First-principles data

PBEsol on rescaled r²SCAN geometries run on TiSi (Pnma, #62), V_Ti–P complex, P coordination: 2 Si + 6 Ti, one Si relocated (Si site → Ti site) (remark: not checked against measurements) finished: interstitial P–vacancy binding energy without zero-point correction (positive = attractive) = 2.94 eV, trapping energy of interstitial phosphorus at the vacancy (positive if trapping is favourable, including r2SCAN zero-point energy) = 2.95 eV